Calculated properties

At the DFT-PBEsol level, NpFe$_{2}$Si$_{2}$(100) surface (I4/mmm) (7.8 Å film) (remark: doubtful) shows a computed band gap of 0.00 eV.